Computed values

Ti4C3S (P63/mmc); TM (remark: doubtful: it includes the strain energy of another functional's geometry); E_form: -1.16 eV per atom
VMn2Se3 (Pm), Fe substituting for Mn (8-fold site), 1 in 8; rVV10; cell parameter a: 7.101 Å; cell parameter along the b axis: 3.554 Å; c: 9.742 Å; average bond length at the dopant site (8 nearest neighbors): 2.575 Å; relative change in mean atomic volume: -0.940 %
CaPd4Au8 (C2/m), neutral Au vacancy (14-fold site), 26-atom cell; HSE06; density of states N(E) averaged over approximately EF ± 0.4 eV: 0.249 states/eV per atom
Sn2S3Te (Pmc21), sheet, 1 layer; HSE06+D3(BJ); theoretical minimum direct energy gap: 0.636 eV